First-principles data

With PET-OMat-S (machine-learned potential), we obtain for Ga₃AlP₂Sb₂ (space group Amm2, #38) an elastic Debye temperature of 318.0 K.

With HISS+SOC, we obtain for ordered MgSi₀.₅Sn₀.₅ (space group I4/mmm, #139) a theoretical band gap of 0.00 eV.

With DFT-HSE06, we obtain for CaScLi₂Ga₂ (space group P3̄m1, #164) (under biaxial strain of +4.5% in the (0001) plane, other dimensions fixed) a density of states within about 0.2 eV of the Fermi level of 0.490 states/eV per atom, an energy relative to the unstrained cell of 30.43 meV/atom and a mean in-plane stress, positive in tension of 4.643 GPa.

With DFT-r2SCAN, we obtain for ordered TaAl₁.₅In₀.₅ (space group Fmmm, #69) a lowest optical phonon at the zone centre (negative if imaginary) of 45.41 cm⁻¹.

Calculations on Sc6Bi2SbS3 (space group C2/m) with r2SCAN+SOC yield a formation energy of -1.47 eV per atom.

Calculations on NaHSe (space group P21/m) with DFT-PBEsol yield a theoretical smallest direct gap of 2.339 eV.

With DFT-HSE06, we obtain for W₂CSi (space group Imm2, #44) a volume of 12.6 Å³ per atom.

Calculations on PdP₂ (space group C2/c, #15) with DFT-r2SCAN yield a formation energy of -0.50 eV per atom.